Formula  Symmetry  System  Method  Remark  Result
β-Si3N4(0001) surface with 6.0 NH2 and 6.0 NH groups per nm²  -  Hf atom (in a molecule with no bond to the surface; bonded to 3 N and 5 C) of intact adsorbed HfCp(NMe2)3, at a coverage of 0.67/nm²  PBEsol ΔSCF on r2SCAN+rVV10 geometries  not checked against measurements; less sure for a transition metal in a compound  shift in Hf 4f7/2 binding energy from that of Hf bound to 3 N and 5 C in tris(dimethylamido)cyclopentadienylhafnium vapour -0.72 eV
hydroxyl-covered monoclinic ZrO2(-111) with a bridging OH density of 4.5 × 10¹⁴ cm⁻²  -  C atom (bonded to H, N and C, and to Zr of the surface) of intact adsorbed pyrrole, at a coverage of 0.75/nm²  PBEsol ΔSCF on r2SCAN+rVV10 geometries  its lab check passed, but had no case like this  C 1s binding energy (referenced to the vacuum level of the adsorbate-free surface, calibrated to one measured line) 289.80 eV
an O vacancy near the interface of Si2N2O on Si(001)  -  0.3 Å into the amorphous Si2N2O from interface 1, at a site bonded to 2 Si  HISS  one site in one model; shallow levels aren't counted; includes a wider rearrangement of the stack  q(EF = E_VBM), Si 2 e; thermodynamically stable charge state for EF at the Si CBM 0.00 e
bare, unpassivated (111) Cu2O  -  C atom (in C2H5; bonded to 3 H and C) of reacted ZnEt2 (split into C2H5Zn (on Cu and O) and C2H5O (with O from the slab, with no bond to the surface)), at a coverage of 0.81/nm²  r2SCAN on r2SCAN+rVV10 geometries  another termination may be more stable; the surface is metastable, as it has a lower form; includes a rearrangement of the slab; other products may be lower  Bader atomic charge q(C) in the electronic ground state 0.01 e; Bader charge on core-ionised C, counting the hole's positive charge -1.10 e; core-hole-induced increase in the adsorbate's Bader electron count (overestimates CT) 0.21
orthorhombic NiSi  Pnma  Pt-C complex (substitutional Pt and off-center substitutional C on two Ni sites), MnP-type structure, 96-site supercell, pair separation 3.28 Å, ideal site separation 2.65 Å, 1 shared host neighbour(s), C coordinated by 4 Si and 1 Ni  r²SCAN  not checked against measurements; may include binding to the vacancy beside C; the interaction reaches far, so further shells and periodic images may matter  binding energy Eb (positive values indicate an attractive interaction) 0.303 eV
amorphous InGaZnO_x (In/Ga/Zn molar ratio 5/1/3)  -  O atom (bonded to 3 In and 1 Zn; 3.13 Å from the defect) at an O vacancy with one H 2.5 Å away (charge -1; as H on metal; the missing O was bonded to 2 In, 1 Ga and 1 Zn; the metals nearest to the vacant site are In at 1.8 Å, In at 1.9 Å, In at 2.7 Å, In at 3.3 Å and Ga at 3.6 Å)  HSE06 on r2SCAN geometries  such values missed their lab check; a learned potential made the glass; it may ionize in a larger cell; metals trap two of the electrons, and in HSE06 such forms are almost never as stable as charge +1  C_Q(¹⁷O) 2.29 MHz
vapor-phase ligand metathesis of In(CH3)3 with TiCl4 giving In(CH3)2Cl and Ti(CH3)Cl3  -  -  transition-state theory with Eckart tunneling on PW6B95-D3(BJ)//ωB97X-D3(BJ)  not checked against measurements; part of the path wasn't followed, so the barrier may be higher; overstated, as the saddle lies below the reactants  common logarithm of the high-pressure limiting rate coefficient in cm³ molecule⁻¹ s⁻¹ at 100 °C -15.5; common logarithm of the high-pressure limiting rate coefficient in cm³ molecule⁻¹ s⁻¹ at 200 °C -15.4; common logarithm of the high-pressure limiting rate coefficient in cm³ molecule⁻¹ s⁻¹ at 300 °C -15.4; common logarithm of the high-pressure limiting rate coefficient in cm³ molecule⁻¹ s⁻¹ at 400 °C -15.3
amorphous indium-zinc oxide (2:1 In:Zn)  -  In atom (bonded to 6 O at 2.12 to 2.52 Å), melt-quench model no. 8, without defects  HSE06 on r2SCAN geometries  such values missed their lab check, which had only other elements; a learned potential made the glass; the sign means little, as η is near 1  C_Q(¹¹⁵In) 114 MHz
a free-standing (10-10) film of 6 cation layers cut from wurtzite (P63mc) AlN  -  3×2 cell, bare, doped with 1 Lu for Al per 92 Å² cell, dopants in the outermost cation layer  r2SCAN+rVV10  not checked against measurements  mean doping-induced bond-vector change in cation layer 1 from the dopant-side face 0.09 Å; mean doping-induced bond-vector change in cation layer 2 from the dopant-side face 0.02 Å; mean doping-induced bond-vector change in cation layer 3 from the dopant-side face 0.00 Å; mean doping-induced bond-vector change in cation layer 4 from the dopant-side face 0.00 Å; mean doping-induced bond-vector change in cation layer 5 from the dopant-side face 0.00 Å; mean doping-induced bond-vector change in cation layer 6 from the dopant-side face 0.00 Å
Mg impurity in a Σ7 [-111](321) symmetric tilt boundary of FCC Ir  -  areal solute density 1.21 atoms/nm²  PBEsol  the same calculation in r2SCAN missed its lab check  impurity segregation energy at its preferred segregation site, relative to its preferred site in bulk iridium (negative if bound) -0.19 eV
Sb at the bcc Mo Σ9 (114)[1-10] symmetric tilt GB  -  solute coverage of one atom per 0.84 nm²  r²SCAN  only its sign was checked against measurements  Rice-Wang change in work of separation per solute atom, solute left in its as-cleaved position (negative if embrittling) -1.67 eV; solute-induced change in work of separation, without solute migration to a more stable surface site -0.32 J m⁻²
freestanding (111) film of cubic-phase CeO2 (fluorite, space group Fm-3m) with a thickness of 5 cation layers  -  each face with 3 O exchanged for NH per 51 Å²  r2SCAN+rVV10  not checked against measurements  surface energy per unit area (mean of both faces, relative to the crystal and free NH3 and H2O at 0 K) 2.33 J m⁻²; energy relative to the bulk cubic (fluorite, Fm-3m) phase and free NH3 and H2O at 0 K 741.6 meV per cation; ΔE_rxn of the bare slab with NH3, evolving H2O, per O exchanged for NH (negative if exothermic) 1.352 eV
aqueous Si-Si cleavage reaction between HF and the SiF3-SiH2F cluster model of silicon  -  associative attack at 1 molar etchant, with 3 more water molecules included explicitly  LC-ωPBE-D3(BJ)/SMD//B3LYP-D4  this method missed its lab check; the change with temperature is unreliable  per-bond log10 TST rate (rate in s⁻¹) for 1 M etchant at T = 80 °C -4.3
hydroxylated monoclinic HfO2(001), with 7.6 bridging OH per nm², then modified (OH replaced by F: 0.9 per nm²)  -  recoil ejection of Hf from the surface, kick along the outward normal to the Hf atom, which has 5 Hf-O and 1 Hf-F bonds to the surface and lies 1.75 Å below the highest atom, 1.06 nm² cell at 0 K, one trajectory after a recoil of 17.22 eV, the departing fragment being the kicked atoms with any ligands that hung on them, less any that have broken away  r2SCAN molecular dynamics  may be off, as the trajectory didn't conserve energy well  normal kinetic energy of the departing fragment at 135.95 fs 1.30 eV; normal kinetic energy of the departing fragment at 174.29 fs 1.55 eV; normal kinetic energy of the departing fragment at 211.62 fs 1.74 eV; normal kinetic energy of the departing fragment at 248.35 fs 1.46 eV
NaCl-type AlN with 2.08% Li and 4.17% Ti substitution on the cation sublattice  -  unstressed, disorder represented by a single Al45Ti2LiN48 quasirandom cell  HSE06 on r2SCAN+rVV10 geometries  the same calculation in r2SCAN+rVV10 missed its lab check  energy above the wurtzite phase 240.8 meV per formula unit
cubic AlSb  F-43m  knocked-on antimony atom, PKA bonded to 4 Al, 144-atom supercell, T = 0 K, recoil about 3° off [111] and 68° from the direction to a bonded neighbor, impact parameter 2.3 Å with the Al atom 4.6 Å ahead, single trajectory at a PKA energy of 13.1 eV  r2SCAN molecular dynamics  -  potential energy relative to the perfect crystal at 79.61 fs 8.57 eV; potential energy relative to the perfect crystal at 113.7 fs 9.37 eV; potential energy relative to the perfect crystal at 172.14 fs 11.18 eV; potential energy relative to the perfect crystal at 254.92 fs 10.93 eV; potential energy relative to the perfect crystal at 386.4 fs 9.12 eV; potential energy relative to the perfect crystal at 576.32 fs 9.56 eV
diamond cubic Si  Fd-3m  Au on Si's site next to interstitial Li, charge -1, spin 1/2, about C1 symmetry, nucleus: Si with 4 Si at 2.36 to 2.37 Å, 5.85 Å from the atom with the most spin  r2SCAN on HSE06 geometries  the isotropic part lacks core polarization  isotropic hyperfine interaction with the ²⁹Si nucleus -25.3 MHz; b(²⁹Si) (A∥ = a + 2b) -3.73 MHz
bare rutile TiO2(110)  -  etch step *OH + *OH → *O + H2O(g) (H2O forming from OH and a neighbouring OH; once the site has reacted with 2 HCl), 1.15 nm² cell  r2SCAN+rVV10  not checked against measurements; a better way to the gas may need less; sensitive to the slab's thickness  reaction energy of the product desorption step 1.76 eV
alpha-quartz O2Si  P3221  Cu interstitial neighboring C incorporated on the O sublattice, overall spin moment 1 μB when the defect charge is -2, 0 μB when it is -3, metastable arrangement when it is -2  r²SCAN  one charge is never the lowest (negative U); an unsure charge correction  mass-weighted atomic displacement between the relaxed -2 and -3 charge states 1.83 amu^½ Å; maximum ionic displacement between the -2 and -3 charge states 0.10 Å
ordered Hf0.5Zr0.5O2  Pc  Ta incorporated on the Hf sublattice neighboring Sc incorporated on the Hf sublattice, polar orthorhombic phase, Hf and Zr in alternate (001) planes, charge +1, spin 1/2, about C1 symmetry, nucleus: Zr with 7 O at 2.02 to 2.27 Å, 2.27 Å from the atom with the most spin  PBEsol on HSE06 geometries  the isotropic part lacks core polarization  b(⁹¹Zr) (axial hf coupling, A∥ = a + 2b) 0.45 MHz
cerium-doped HfO2 in the polar Pca2_1 phase, Ce on 12.5% of cation sites  -  in-plane lattice fixed to the polar phase's (111) plane at -2% biaxial strain, most stable orientation of this phase, one Hf28Ce4O64 special quasirandom structure  LDA  not checked against measurements  relative energy with respect to the ferroelectric Pca2_1 film -0.3 meV per formula unit
zinc-blende GaAs  F-43m  W on Ga's site, charge 0, spin 1/2, about D2d symmetry, nucleus: As with 4 Ga at 2.45 to 2.46 Å, 6.17 Å from the atom with the most spin, mean of 4 alike  r2SCAN on HSE06 geometries  the ground state is unsure  ⁷⁵As nuclear quadrupole coupling constant 5.99 MHz; net unpaired spin inside the atomic Voronoi polyhedron 0.006 electrons
cubic O3Y2  Ia-3  Ge incorporated on the Y sublattice neighboring F incorporated on the O sublattice, charge -2, on the Y site with 6 O at 2.25 to 2.33 Å, atom: Ge with 2 O at 1.96 to 1.99 Å, part of the defect  PBEsol ΔSCF on r2SCAN geometries  such values missed their lab check  Ge 2p core-level binding energy shift relative to substitutional Ge on the Y site in charge state +1 -3.39 eV
trigonal NNb2  P-31m  interstitial Mg diffusion  RPBE on r2SCAN geometries  not checked against measurements  migration energy in the (001) plane 1.28 eV; activation energy for migration in three dimensions 1.44 eV; highest saddle-point energy along the Mg diffusion path relative to bulk Mg 7.85 eV
amorphous indium-zinc oxide (1:2 In:Zn)  -  O atom (bonded to 4 Zn; 3.99 Å from the defect) at an O vacancy holding one H (charge +1; as H on metal; the missing O was bonded to 3 Zn; nearest metals Zn at 1.7 Å, Zn at 1.8 Å, Zn at 2.7 Å, Zn at 2.9 Å and Zn at 3.2 Å)  r²SCAN  such values missed their lab check; a learned potential made the glass  C_Q(¹⁷O) 1.84 MHz; η (EFG) 0.52
a-InGaZnO4 surface at a coverage of 6.9 OH/nm²  -  band of the bend of OH bonded to Ga and In (mixed with the Al-O stretch of O bonded to Al and two Zn; the 3rd highest in wavenumber of 3 such; one mode per cell) at the reacting site after the step O-H* + O-AlCl2* → (O)2AlCl* + HCl (earlier: AlCl3 monomer binds at O-H and loses Cl as HCl), in-plane cell area of 1.2 nm²  PBEsol  such values missed their lab check in r2SCAN+rVV10; one small patch, and a learned potential made the glass; other bonds also changed, which the equation doesn't show; the product may have lower forms  harm. freq. 785 1/cm
wurtzite AlN  P63mc  Si incorporated on the Al sublattice neighboring Li incorporated on the Al sublattice, charge 0, spin 1/2, about C1 symmetry, nucleus: Al with 4 N at 1.87 to 1.91 Å, 1.89 Å from the atom with the most spin, the lower in isotropic coupling's size of 2 such  HSE06  the isotropic part lacks core polarization  a_iso(²⁷Al) -26.6 MHz; ²⁷Al anisotropic hyperfine constant b (A∥ = a + 2b) 0.95 MHz
a single Pd adatom on Zr(0001)  -  -  transition-state theory on PBEsol  the same calculation in r2SCAN+rVV10 missed its lab check on barriers  site-to-site jump frequency per path along the easiest direction at 25 °C 7.1e+07 s⁻¹; site-to-site jump frequency per path along the easiest direction at 100 °C 5.9e+08 s⁻¹; site-to-site jump frequency per path along the easiest direction at 250 °C 6.6e+09 s⁻¹; site-to-site jump frequency per path along the easiest direction at 400 °C 2.5e+10 s⁻¹
gas-phase reaction WOCl4(NCMe) → WOCl4 + MeCN  -  NCMe: acetonitrile  a collision-limit estimate on PBE0-D3(BJ)  not checked against measurements  maximum possible log10 k∞ at 200 °C, k∞ in s⁻¹ 10.7; maximum possible log10 k∞ at 300 °C, k∞ in s⁻¹ 11.8; maximum possible log10 k∞ at 400 °C, k∞ in s⁻¹ 12.6
one N atom replacing one O atom in amorphous In-Ga-Zn oxide (In:Ga:Zn atomic ratio 2:3:1)  -  -  HSE06 (relaxed in HSE06)  a learned potential made the glass; not checked against measurements, and a related check on crystals missed  standard deviation of the (+1/0) charge transition level over sites 0.58 eV; standard deviation σ of the site-resolved (+1/0) charge-state transition levels referenced to the valence-band maximum 0.51 eV
(2×1) Ge(100) with one hydrogen atom chemisorbed on each atom of the surface dimers  -  etch step (*Ge)2(*GeH)Ge(OH) + H2O(g) + NH3(g) → (*Ge)(*GeH)Ge(OH)2 + *GeH + NH3(g) (H2O breaking the Ge-Ge back bond, with NH3 as the proton's relay), simulation cell of 1.28 nm²  r2SCAN+rVV10  -  transition-state shift in the cell's outward dipole moment, referenced to the surface before the step 0.16 e Å; partial atomic charge (Hirshfeld) of the reacting O in the transition structure -0.29 e; partial atomic charge (Hirshfeld) of the reacting N in the transition structure -0.17 e; outward surface dipole change per cell from before to after the step, with any gas-phase product removed -0.10 e Å
gas-phase ligand exchange Cu(P(CH3)3)(acac) + SiH3N(CH3)2 → Cu(N(CH3)2)(P(CH3)3) + SiH3OC(CH3)(CHC(CH3)(O))  -  acac: acetylacetonate  r2SCAN-D4//ωB97X-D3(BJ)  not checked against measurements  reaction enthalpy ΔHr (298 K) 121.8 kJ mol⁻¹